Crystal	Symmetry	Case	Theory	Remark	Result
gaseous NNN	-	-	ωB97M-V//ωB97X-D3(BJ)	not checked against measurements	adiabatic ionization potential 10.90 eV
reaction RuF4* → RuF3* + F* on Al-terminated RuAl(100) precovered with 5.6 CH3 per nm²	-	A = 1.07 nm²	optB88-vdW//rev-vdW-DF2	the same calculation in rev-vdW-DF2 missed its lab check on clean surfaces' barriers; the layer rearranges into a higher form than its reference, and a lower one may exist	forward barrier Ea,fwd, referenced to the adsorbed reactant 0.67 eV; Ea of the reverse step, with the products adsorbed apart as the reference 1.90 eV; change in apparent activation energy relative to the clean surface, both measured from the gas phase 1.46 eV
monoclinic hafnium dioxide	P2₁/c, #14	substitutional aluminum on the hafnium site next to substitutional nitrogen on the oxygen site, charge +3, spin 1/2, on the O site with 3 Hf at a mean 2.08 Å, about C1 symmetry, nucleus: Hf with 7 O at 2.05 to 2.29 Å, 3.21 Å from the atom with the most spin	r²SCAN on HSE06 geometries	-	integrated spin magnetization in the atom's Voronoi volume 0.012 electrons
fluorinated rutile SnO₂(110) (4.7 terminal F/nm², 4.7 bridging F/nm²) after replacement of 1.6 O/nm² with 2 F each	-	cell area 1.29 nm²	HSE06//r²SCAN+rVV10	a rebuilt layer, which a real surface needn't reach; sensitive to the slab's thickness	shift of the vacuum level from the unmodified surface, relative to the potential deep in the slab -0.41 eV
Ru	P63/mmc	close-packed steps (A and B in turn) on the (0001) surface, unreconstructed, one layer high, from the vicinal (01-16) surface with terraces 7.0 Å wide, mean of two alternating steps	LDA on rescaled PBEsol geometries	the same calculation in r2SCAN+rVV10 missed its lab check	ledge formation energy per edge repeat unit 649 meV; step line energy 242.6 meV/Å
hydrogen interstitial near the heterointerface of an amorphous HfO₂ film on amorphous In₂O₃	-	z = 1.7 Å into a-In₂O₃ (z = 0 at interface 2), nearest bonded atoms 1 O at q = +1 and 2 In at q = -1, εF = ε_VBM of a-In₂O₃, μ set by molecular H₂	r2SCAN	one site in one model; not checked against measurements	E_form(q = +1) -2.93 eV; E_form(q = -1) 3.02 eV
gas-phase reaction Ti(SiH3)4 → Ti(SiH3)3 + SiH3	-	-	r²SCAN-D4//PBE0-D3(BJ)	not checked against measurements; a species has a lower, rearranged form	enthalpy of bond dissociation at 298 K 171.3 kJ mol⁻¹
amorphous InGaZnO4 of low density (5.53 g/cm³)	-	In atom (neighbours O at 2.14, 2.16, 2.20, 2.25 and 2.45 Å; H at 1.80 Å; nearest metal Ga at 3.10 Å; 1.8 Å from the defect) at an O vacancy holding one H (charge -1; as H on metal; the missing O was bonded to 2 In and 1 Zn; nearest metals In at 2.0 Å, In at 2.1 Å, Zn at 2.7 Å, Zn at 3.5 Å and In at 3.6 Å)	r2SCAN	not checked against measurements; a learned potential made the glass; it may ionize in a larger cell; metals trap two of the electrons, and in HSE06 such forms are almost never as stable as charge +1; without the cell's charged background, about 0.2 eV higher per unit of positive charge; with the core hole its sign may differ	initial-state ΔBE(In 1s) vs. the In mean in the defect-free film 0.35 eV; initial-state In 1s core-level binding energy shift relative to the same atom in the defect-free structure 0.55 eV
rutile TiO2 with 1 Al for Ti and 1 F for O in 8 formula units	-	lowest arrangement found, (110) film at +2% biaxial strain, space group P1, the ideal rutile cell's axes a ≤ b	PBEsol	not checked against measurements; the cell is polar, so this may be a frozen ferroelectric's response; undoped rutile TiO2 comes out much too soft; includes local shifts around the defects	ionic polarisation using formal charges 3.2 μC/cm2
initially bare Cu(111), after adsorbing 9.1 N per nm²	-	reaction 1/2 N2(g) → N(surface), 0.66 nm² cell	r²SCAN+rVV10	this method missed its lab check; a rebuilt layer, which a real surface needn't reach	mean reaction energy between zero coverage and this coverage 0.82 eV; average reaction energy from 6.1 per nm² to this coverage 0.43 eV
bond scission step MoONCl₂* → MoOCl₂* + N* on the Mo/N-terminated (001) facet of β-Mo₂N	-	-	RPBE//rev-vdW-DF2	-	forward barrier Ea,fwd, referenced to the adsorbed reactant 1.77 eV
quartz (silicon dioxide)	P3₂21, #154	substitutional aluminum on the silicon site next to substitutional arsenic on the silicon site, charge 0, atom: As with 4 O at 1.64 to 1.70 Å, part of the defect	PBEsol ΔSCF on r²SCAN geometries	such values missed their lab check	As 3d core-level shift with respect to As_Si in the +1 charge state -1.21 eV
wurtzite AlN with Hf on 6.25% of the cation sites and compensating vacancies on 2.08% of the cation sites	-	(0001) film at -2% biaxial strain, one quasi-random Al44Hf3N48 cell, single domain	r²SCAN+rVV10	not checked against measurements	elastic stiffness constant C11 403 GPa; elastic stiffness constant C12 167 GPa; elastic stiffness constant C13 114 GPa; elastic stiffness constant C33 385 GPa; elastic stiffness constant C44 101 GPa
Si(111) substrate with a SiO₂ overlayer	-	heterointerface 2	r2SCAN	one small model of the interface; the same calculation in HSE06 missed its lab check	ΔEV = EV(Si) − EV(a-SiO₂) 3.06 eV; conduction band offset, EC(a-SiO₂) − EC(Si) 2.55 eV
isolated Si⁰–Si⁰ atom pair	-	lowest state found, referenced to the free atoms	scalar-relativistic Hartree-Fock	not checked against measurements	interatomic potential energy U(r) at r = 1.5 Å 7.102 eV; interatomic potential energy U(r) at r = 1.6 Å 4.122 eV; interatomic potential energy U(r) at r = 1.8 Å 0.354 eV; interatomic potential energy U(r) at r = 2 Å -1.306 eV
atomic hydrogen adsorbed as a layer on Si/Ti-terminated Ti₅Si₃(0001)	-	A = 1.44 nm²	rev-vdW-DF2	not checked against measurements; lies above a mixture of thinner and denser layers in rev-vdW-DF2	E_form per adsorbate (mean, 8.3 nm⁻², H₂(g) reference) -0.58 eV; E_form per adsorbate (mean, 12.5 nm⁻², H₂(g) reference) -0.44 eV
organosilicate glass (SiCOH) with 25% of the bridging O atoms replaced by CH₂ (Si₃₂C₁₆O₄₈H₃₂ supercell)	-	reaction Si-O + H2 → Si-H + H-O of one molecule with one Si-O bond, for one 1.63 Å Si–O bond selected for low transition-state energy, attacked Si coordinated by 3 O and 1 C, leaving O by 2 Si, Si–O–Si angle 127°	PBE0-D3(BJ) on r²SCAN+rVV10 geometries	not checked against measurements; the glass is a bond-switching model	energy of the pre-reaction complex relative to the gas-phase molecule and the bare glass -0.09 eV
monoclinic ZrO₂ (1̄11) surface after fluorination (18.0 × 10¹⁴ F atoms/cm²)	-	surface Zr atom (bonded to 3 O and 4 F; 2.3 Å below the surface's top heavy atom; one of 3 alike)	PBEsol ΔSCF on r²SCAN+rVV10 geometries	its lab check passed, but had no case like this; the surface is metastable, as it has a lower form; its calibration, in a metal, may not carry over; less sure for a transition metal in a compound	Zr 3d5/2 CEBE (vs. vacuum, calibrated to one measured line) 189.34 eV
gas-phase reaction [GaH2(OMe)]2 → 2 GaH2(OMe)	-	-	a collision-limit estimate on CCSD(T)//PBE0-D3(BJ)	not checked against measurements	log10 of an upper bound on the high-pressure rate constant in s⁻¹ at 200 °C -2.1; log10 of an upper bound on the high-pressure rate constant in s⁻¹ at 300 °C 1.7; log10 of an upper bound on the high-pressure rate constant in s⁻¹ at 400 °C 4.3
Si-terminated tetragonal MoSi₂(112) with one Mo atom 3.1 Å below the surface replaced by Br	-	off-site relaxation of Br	BEEF-vdW on rescaled rev-vdW-DF2 geometries	the same calculation in rev-vdW-DF2 missed its lab check on pure metals; metastable, as a structure with a displaced host atom lies over 1 eV lower; reference state: metastable, as a structure with a displaced host atom lies lower	ΔE_seg (this site minus the equivalent site at 5.0 Å depth) -1.17 eV
gas-phase ligand exchange between WOF₄ and Zn(C₂H₅)₂ to form WO(C₂H₅)F₃ and Zn(C₂H₅)F	-	-	r²SCAN-D4//ωB97X-D3(BJ) (ωB97X-V for some structures)	not checked against measurements; the saddle lies below the separated products	298 K activation enthalpy for the singlet channel measured from the separated-reactant asymptote 11.2 kJ mol⁻¹
amorphous In-Ga-Zn oxide (In:Ga:Zn = 1:1:2)	-	O atom (bonded to 2 Ga and 1 Zn; 3.53 Å from the defect) at an O vacancy (charge +2; the missing O was bonded to 1 In and 2 Ga; nearest metals In at 2.2 Å, Ga at 3.0 Å, Ga at 3.0 Å, Zn at 3.1 Å and Ga at 3.4 Å)	HSE06 on r²SCAN geometries	such values missed their lab check; a learned potential made the glass	¹⁷O C_Q 4.78 MHz
amorphous Si₃N₄ with 4.3×10¹⁴ cm⁻² NH₂ and 4.3×10¹⁴ cm⁻² NH	-	reaction AlH3(NMe3) → AlH3* + NMe3 (AlH3(NMe3) = trihydrido(trimethylamine)aluminium), 10 Pa gas pressure, 1.16 nm² cell	transition-state theory on optB88-vdW//r²SCAN+rVV10	not checked against measurements; its edge-sharing tetrahedra may be unusually reactive; one patch of a glass that a learned potential made; the slab has a lower form	EA (Arrhenius) for volatile product desorption at 250 °C 0.56 eV; common logarithm of k_des in s⁻¹ for the volatile product at 250 °C 10.4
H/Ge(100)-(2×1) at 1 ML coverage (one H on each dimerized Ge)	-	gain peak (mostly the skeletal bend at N bonded to two C and Hf) in the infrared difference spectrum (after less before, reacting groups only, field normal to the surface, 20 cm-1 line width) of the step Ge-H* + Hf(NEtMe)4 → Ge-Hf(NEtMe)3* + HNEtMe, simulation cell of 1.3 nm²	r²SCAN+rVV10	not checked against measurements; this method's intensities are noisy on Si and Ge, and weak ones by twofold or more; the product may have lower forms	IR intensity gain per cell, expressed as a single line of equal peak height 17 km/mol